First-principles data

Br/Mo(211) with 4.1 Br atoms nm⁻² adsorbed on the originally clean surface, 0.97 nm² cell | r2SCAN+rVV10 (remark: from a provisional projection; r2SCAN+rVV10's magnetism here may be an artefact) | mean ICOHP in the starting surface of the molybdenum–molybdenum back bonds that remain intact, surface Mo subsequently bonded to 1 added Br -2.58 eV | avg. ICOHP (Mo–Mo back bonds, intact), after modification, surface Mo bound to 1 added Br -2.42 eV